First-principles data

Formula & Space group & Functional & Heat of formation [eV atom⁻¹] \\
\hline
CuS2 & Pnnm & r2SCAN meta-GGA & -0.2 \\